First-principles data

* 2H-moly disulfide [P63/mmc], Ce-on-Mo substitution (Ce(Mo)): HSE06 hybrid DFT (remark: not converged with the cell's size; less sure for a partly filled d or f shell; a lower state may be missing; not checked against measurements) acceptor ionization energy (0/−1) 0.20 eV, (0/−1) thermodynamic transition level below the conduction band edge 1.25 eV